{"compound": "gas-phase silylation Cu(iPr-amd) + SiHCl3 → Cu(SiCl3) + HiPr-amd", "system": "HiPr-amd: N,N'-diisopropylacetamidine, iPr-amd: N,N'-diisopropylacetamidinate", "method": "ωB97M-V//ωB97X-D3(BJ)", "Eckart tunneling factor at the highest transition state (100 °C)": 1, "Eckart tunneling factor at the highest transition state (200 °C)": 1, "Eckart tunneling factor at the highest transition state (300 °C)": 1, "Eckart tunneling factor at the highest transition state (400 °C)": 1}
{"compound": "gas-phase ligand exchange NbCp(CO)4 + AlH3 → NbH(CO)4 + AlH2Cp", "method": "ωB97M-V//ωB97X-D3(BJ)", "Eckart tunneling factor at the highest transition state (100 °C)": 1, "Eckart tunneling factor at the highest transition state (200 °C)": 1, "Eckart tunneling factor at the highest transition state (300 °C)": 1, "Eckart tunneling factor at the highest transition state (400 °C)": 1}